First-principles data

At the PBE0-D3(BJ) on r2SCAN+rVV10 geometries level, the reaction Si-N + HBr → Si-Br + H-N of one molecule with one Si-N bond in Si2N2O with an amorphous structure (one site selected as typical, initial bond length 1.78 Å, attacked Si linked to 1 O and 3 N, leaving-group N to 3 Si at 123° and 123° to the bond being broken) (remark: a learned potential made the glass; the molecule splits at another bond first; the attacked bond doesn't fully break) shows a computed gap of the cell at Γ (in the product) of 5.27 eV.
At the PBE0-D3(BJ) on r2SCAN+rVV10 geometries level, the reaction Si-O + HCl → Si-Cl + H-O of one molecule with one Si-O bond in organosilicate glass (SiCOH) with one methyl group to three Si (modelled as Si30C10O55H30) (at one 1.63 Å bond picked as typical, with the attacked Si bonded to 3 O and 1 C, and the leaving O to 2 Si at an angle of 144° to the bond) (remark: the glass is a bond-switching model; the highest of 2 saddles) shows a computed gap of the cell at Γ (at the transition state) of 6.81 eV.
According to PBE0-D3(BJ) on r2SCAN+rVV10 geometries, the reaction Si-CH3 + H2 → Si-H + CH4 of one molecule with one Si-CH3 bond in amorphous Si40C44H60 (SiC:H, [H] = 42 at.%) (one representative site: d(Si–C) = 1.88 Å, attacked Si neighbors 4 C, leaving C neighbors 3 H + 1 Si, ∠Si–C–X = 109°, 112°, 113° from this bond) (remark: the glass is a bond-switching model) has a computed gap of the cell at Γ (before the molecule comes) of 4.57 eV, a computed gap of the cell at Γ (with the molecule beside it, before it reacts) of 4.56 eV, a computed gap of the cell at Γ (at the transition state) of 4.57 eV and a computed gap of the cell at Γ (in the product) of 4.57 eV.
According to PBE0-D3(BJ) on r2SCAN+rVV10 geometries, the reaction Hf-N + HF → Hf-F + H-N of one molecule with one Hf-N bond in amorphous Hf2Si2O5N2 (at one 2.33 Å bond picked for a low transition state, with the attacked Hf bonded to 3 N and 2 O, and the leaving N to 2 Si and 2 Hf at angles of 85°, 87° and 141° to the bond) (remark: a learned potential made the glass) has a computed gap of the cell at Γ (before the molecule comes) of 4.85 eV.